NiPd2O3 (Cccm) | r2SCAN+U | volumetric mass density: 7.39 g/cm^3 | energy above the lowest-energy combination of other phases: 52 meV per atom
trigonal Ta₂NiO₆ (No. 150) | r2SCAN+U | volumetric mass density: 8.70 g/cm^3 | energy above the lowest-energy combination of other phases: -34 meV per atom